At the PET-OMAD-S (machine-learned potential) level, a (010) slab of orthorhombic CaZn$_3$O$_4$ [Amm2] (7.8 Å thick) (remark: doubtful: the cell's symmetry or starting geometry may have kept it from a lower structure) shows a surface energy of 2.36 J/m².

At the PET-OMat-S (machine-learned potential) level, a (010) slab of monoclinic AuAlAsBr [Cc] (22.8 Å thick) shows a surface energy of 0.22 J/m².

At the DFT-PBEsol level, the (100) surface of Ni2GeNb [Pmmn] (6.0 Å film) (remark: doubtful: it includes the strain energy of another functional's geometry) shows a surface energy of 2.36 J/m².

At the DFT-PBE level, a (010) slab of orthorhombic SnSiO$_4$ [Cmmm] (9.7 Å thick) (remark: doubtful: it includes the strain energy of another functional's geometry) shows a surface energy of 1.20 J/m².

According to DFT-PBE, a (11$\bar{2}$0) slab of trigonal Ga$_3$NAs$_2$ [P3m1] (7.4 Å thick) (remark: doubtful: it includes the strain energy of another functional's geometry) has a surface energy of 0.15 J/m².

At the DFT-r2SCAN level, the (11-20) surface of GaBSb2 [R3m] (8.0 Å film) shows a surface energy of 0.51 J/m².

At the PET-OMat-S (machine-learned potential) level, a (110) slab of tetragonal HfTi$_2$Fe [P4/mmm] (8.4 Å thick) shows a surface energy of 1.57 J/m².

According to RPBE, the (100) surface of Al3P2As [Pmn21] (9.9 Å film) (remark: doubtful: it includes the strain energy of another functional's geometry) has a surface energy of 0.72 J/m².